First-principles data

bare C54-TiSi2(001) slab, reaction Mo(cht)(CO)3 → C10H7MoO3* + H* (by C-H scission; Mo(cht)(CO)3 = tricarbonyl(cycloheptatriene)molybdenum), simulation cell cross-section 1.57 nm² by r2SCAN+rVV10 (remark: this method missed its lab check on barriers; a lower path may exist; a lower, reacted state exists; includes a rearrangement of the surface; other bonds change too; the adsorbed molecule has a nearly broken bond; the slab has a lower form) => activation barrier (from the adsorbed state) 1.13 eV
Si0.5Ge0.5(100)-(2×1) surface, each dimer atom capped by one F, etch step F(g) → F (on the site's own Ge), with none of the surface's bonds parted (the first reaction of F• near the Ge-Ge back bond of (*Ge)2GeF2; once the site has reacted with 1 F2), 1.22 nm^2 surface supercell by rev-vdW-DF2//r2SCAN+rVV10 (remark: r2SCAN+rVV10 missed its lab check on barriers; a barrierless path may exist; another bond may react more easily; its electronic state is in doubt; one random arrangement of the alloy; semilocal DFT tends to lower or remove radicals' barriers; the etchant has already bound at the start; the saddle may be that of another motion) => activation barrier (from the start of the path) 0.63 eV, transition-state energy (relative to the separated reactants) -3.27 eV
Nb(110) with 3.3 Cl per nm² on its terrace, etch step *NbCl + *Cl → NbCl2(g) (the Nb is an adatom, and takes Cl from the terrace), 1.23 nm² cell by r2SCAN+rVV10 (remark: not checked against measurements; the saddle may be that of another motion) => activation barrier 0.48 eV, reverse barrier (from the adsorbed products) 0.20 eV
amorphous SiO2 with 4.1 OH per nm², etch step (*O)3Si(OH) + HF(g) + HF(g) → (*O)3SiF + HF(g) + H2O(g) (HF replacing OH, with a second HF as the proton's relay), at a site where one Si atom starts bonded to O at 1.60, O at 1.63, O at 1.64, O at 1.64 Å, 1.45 nm² cell by r2SCAN+rVV10 (remark: this method missed its lab check on barriers; one patch of a glass that a learned potential made; one site of one small amorphous model; the surface is metastable, as it has a lower form) => activation barrier (from the adsorbed state) 0.66 eV, transition-state energy (relative to the separated reactants) -0.63 eV, reverse barrier (from the adsorbed products) 1.05 eV, overall barrier (largest rise from any state to a later one, desorption included) 1.41 eV
(111) face of silicon with one hydrogen atom chemisorbed on every outermost atom, reaction Si-H* + AlCl3 → Si-AlCl2* + HCl (ligand exchange on a hydrogen-ended surface), slab area 1.15 nm² per cell by HSE06-D3(BJ)//r2SCAN+rVV10 (remark: not checked against measurements) => activation barrier (from the adsorbed state) 1.50 eV, transition-state energy (relative to the separated reactants) 0.69 eV, reverse barrier (from the adsorbed products) 0.49 eV, overall barrier (largest rise from any state to a later one, desorption included) 1.51 eV
H-covered Ge(001)-2×1, reaction Si2H6(g) + H* → SiH3* + SiH4(g) (exchange with a surface group; the two bonds swap partners) at a surface Ge atom, 2.56 nm² cell by r2SCAN+rVV10 (remark: not checked against measurements) => activation barrier (from the adsorbed state) 2.22 eV, transition-state energy (relative to the separated reactants) 1.85 eV, reverse barrier (from the adsorbed products) 2.45 eV, overall barrier (largest rise from any state to a later one, desorption included) 2.22 eV
GaN(10-10), with one NH2 on each top Ga and one H on each top N, etch step *Ga + *NH2 + HF(g) → *Ga-F + NH3(g) (HF turning NH2 into NH3), 0.99 nm² cell by HSE06-D3(BJ)//r2SCAN+rVV10 (remark: not checked against measurements; a barrierless path may exist; a higher saddle may lie on the way; the saddle covers only a later part of the step) => activation barrier (from the start of the path) 0.60 eV, transition-state energy (relative to the separated reactants) -0.50 eV
bare W(110), reaction hexyne → C6H9* + H* (by C-H scission; hexyne = 3-hexyne), 1.13 nm² cell by r2SCAN+rVV10 (remark: this method missed its lab check on barriers) => activation barrier (from the adsorbed state) 0.53 eV, transition-state energy (relative to the separated reactants) -4.50 eV
bare Pt(111), reaction MoCl5 → MoCl4* + Cl* at a full inhibitor layer of (dimethylamino)trimethylsilane (bound by SiMe3(NMe2) → SiC5H14N* + ½ H2; 1.8 per nm²), less one molecule per cell,, 1.67 nm² cell by optB88-vdW//r2SCAN+rVV10 (remark: not checked against measurements; an unconfirmed saddle; its electronic state is in doubt) => activation barrier (from the adsorbed state) 0.11 eV
amorphous Si3N4 film surface with NH2 and NH site densities of 4.3 and 4.3 nm⁻², respectively, reaction Si(OH)(OtBu)3 → C12H27O4Si* + H* (by O-H scission, opening one of the surface's Si-N bonds; Si(OH)(OtBu)3 = tris(tert-butoxy)(hydroxy)silane), simulation cell cross-section 1.16 nm² by rev-vdW-DF2//r2SCAN+rVV10 (remark: r2SCAN+rVV10 missed its lab check on barriers; a lower path may exist; crowded by its periodic images; its edge-sharing tetrahedra may be unusually reactive; one patch of a glass that a learned potential made; the slab has a lower form) => activation barrier (from the adsorbed state) 0.85 eV, transition-state energy (relative to the separated reactants) -0.46 eV
clean (110)-oriented NiAl surface, reaction Hf(NMe2)4 → C8H23HfN4* + H* (by C-H scission; Hf(NMe2)4 = tetrakis(dimethylamido)hafnium), simulation cell cross-section 0.92 nm² by optB88-vdW//r2SCAN+rVV10 (remark: r2SCAN+rVV10 missed its lab check on barriers; crowded by its periodic images) => activation barrier (from the adsorbed state) 1.14 eV, transition-state energy (relative to the separated reactants) -1.23 eV
OH/4H-SiC(0001) (1 OH per surface Si site), etch step (*C)3Si(OH) + H2O(g) → (*C)2Si(OH)2 + *CH (H2O breaking the Si-C back bond), supercell cross-section 0.98 nm² by r2SCAN+rVV10 (remark: this method missed its lab check on barriers; a higher saddle may lie on the way; on the hexagonally stacked one of this polytype's two terraces; the saddle covers only a later part of the step) => activation barrier (from the adsorbed state) 3.44 eV, transition-state energy (relative to the separated reactants) 2.95 eV
amorphous Al2O3 with 7.2 OH per nm², reaction C3H9OSi* + H2 → C3H10OSi + H* at a full inhibitor layer of (dimethylamino)trimethylsilane (bound by SiMe3(NMe2) + H* → SiC3H9* + C2H7N; 2.7 per nm²), 1.11 nm² cell by r2SCAN+rVV10 (remark: this method missed its lab check on layers' densities and losses; one patch of a glass that a learned potential made; the slab has a lower form) => activation barrier (from the adsorbed state) 2.01 eV, transition-state energy (relative to the separated reactants) 1.91 eV, reaction energy (from the separated reactants to the adsorbed products) 1.63 eV, reaction energy (from the separated reactants to the separated products) 2.01 eV, desorption energy of the gaseous product 0.38 eV
Mo(110) (clean surface), reaction MoCl5 → MoCl5* (between the inhibitors) at a full inhibitor layer of butylamine (bound by BuNH2 → C4H10N* + ½ H2; 5.9 per nm²), less one molecule per cell,, simulation cell cross-section 1.54 nm² by r2SCAN+rVV10 (remark: not checked against measurements; the adsorbed precursor is ionized, so this holds only at about one per cell; the top may be a constrained point on the way into the layer) => activation barrier (from the adsorbed state) 0.51 eV
clean (100)-oriented TiN surface, reaction triazole → C2H2N3* + H* (by N-H scission, with the H going to the surface's N; triazole = 1,2,4-triazole), simulation cell cross-section 1.16 nm² by optB88-vdW//r2SCAN+rVV10 (remark: r2SCAN+rVV10 missed its lab check on barriers) => activation barrier (from the adsorbed state) 0.32 eV, transition-state energy (relative to the separated reactants) -0.79 eV
bare Ru(0001), reaction iPrOH → C3H7O* + H* (by C-H scission; iPrOH = isopropanol), 1.01 nm² cell by rev-vdW-DF2//r2SCAN+rVV10 (remark: r2SCAN+rVV10 missed its lab check on barriers) => activation barrier (from the adsorbed state) 0.63 eV, transition-state energy (relative to the separated reactants) -0.27 eV